r2SCAN+rVV10 predicts that a surface O atom (bonded to H and Si, and to Al of the adsorbate; 3.4 Å below the adsorbate-free surface's top heavy atom) beside intact adsorbed AlHMe2 on trimethylsilylated α-cristobalite SiO2(101) (2.4 OSiMe3/nm², 2.4 OH/nm²) (at a coverage of 0.61/nm²) (remark: one of several forms of this termination) has a d_O-H of 0.97 Å, a d_O-Si of 1.68 Å and a substrate–adsorbate bond distance d(O–Al) of 1.99 Å.